DFT results

Compound  Case  Method  Remark  Molecular adsorption energy (negative if bound) [eV]
non-crystalline SiO2 with 4.1 surface OH groups per square nanometer  B2H6 adsorbed, 1.45 nm² of surface per supercell  ωB97M-V//r2SCAN+rVV10  not checked against measurements; one patch of a glass that a learned potential made; the slab has a lower form  -0.41
amorphous Si3N4 with 4.3×10¹⁴ cm⁻² NH2 and 4.3×10¹⁴ cm⁻² NH  tricarbonyl(trimethylenemethane)ruthenium adsorbed on a full inhibitor layer of 1,2,4-triazole (bound by triazole + NH2* → C2H2N3* + NH3; 3.4 per nm²), less one molecule per cell,, 1.16 nm² of surface per supercell  ωB97M-V//r2SCAN+rVV10  not checked against measurements; one patch of a glass that a learned potential made; the slab has a lower form  -0.86